gas-phase silylation Ta((CH3)3CN)(N(CH3)2)3 + SiH4 → Ta((CH3)3CN)(N(CH3)2)2(SiH3) + HN(CH3)2 by PW6B95-D3(BJ)//ωB97X-D3(BJ) (remark: not checked against measurements) => activation enthalpy at 298 K relative to the separated reactants on the singlet surface 119.6 kJ/mol
gas-phase oxidative addition of SiH2Cl2 to RhCl(PF3) to form Rh(SiH2Cl)Cl2(PF3) by r2SCAN-D4//ωB97X-D3(BJ) (remark: the same calculation in ωB97M-V missed its lab check on activation energies) => enthalpy barrier at 298 K with respect to the free reactants on the triplet potential energy surface -3.3 kJ/mol
gas-phase oxidative addition Ru(PhEt) + CH3OH → RuH(CH3O)(PhEt), PhEt: ethylbenzene by r2SCAN-D4//ωB97X-D3(BJ) (ωB97X-V for some structures) (remark: the same calculation in ωB97M-V missed its lab check on activation energies) => enthalpy barrier at 298 K with respect to the free reactants on the triplet potential energy surface -16.2 kJ/mol
the gas-phase reaction ZrCl3(OtBu) → ZrCl3(OH) + Me2C=CH2 by PBE0-D3(BJ) (remark: not checked against measurements) => single-step barrier height in enthalpy at 298 K 192.5 kJ/mol, molar entropy of activation for one step at 298 K and 1 bar 11 J/(mol K)